First-principles data

HSE gives the (010) surface of SrSb2 (P21/m) (13.0 Å film) a calculated band gap of 0.00 eV.
r2SCAN+SOC predicts that Sc2InN3 (#59) has a calculated band gap of 1.33 eV.